Calculated properties

indium monosulfide (Pnnm, #58), (010)-oriented surface, film thickness 21.4 Å
functional: PBE+D3
remark: doubtful: it includes the strain energy of another functional's geometry
surface energy: 0.94 J/m2

MoW2 (I4/mmm, #139), (001)-oriented surface, film thickness 4.7 Å
functional: WC
remark: doubtful: it includes the strain energy of another functional's geometry
surface energy: 4.60 J/m2

rocksalt titanium mononitride, (001)-oriented surface, film thickness 6.3 Å
functional: MACE-MPA-0 (machine-learned potential)
surface energy: 1.33 J/m2

wurtzite AlP (P63mc), (10-10) surface, 10.0 Å film
functional: PET-OMAD-S+D3(BJ) (machine-learned potential)
surface energy: 1.17 J/m2

ordered In0.4Ga0.4Al0.2As (R3m, #160), (11-20)-oriented surface, film thickness 8.2 Å
functional: PBEsol
surface energy: 0.59 J/m2

Cd4BeSe2Te3 (Cm, #8), (010)-oriented surface, film thickness 4.3 Å
functional: LAK
remark: doubtful: it includes the strain energy of another functional's geometry
surface energy: 0.24 J/m2

ordered Sn0.5Ge0.5O2 (I4_1md, #109), (110)-oriented surface, film thickness 7.0 Å
functional: PBE+D3
remark: doubtful: it includes the strain energy of another functional's geometry
surface energy: 1.05 J/m2

C40 TaSi2 (P6222), (0001) surface, 6.6 Å film
functional: PBE
surface energy: 2.33 J/m2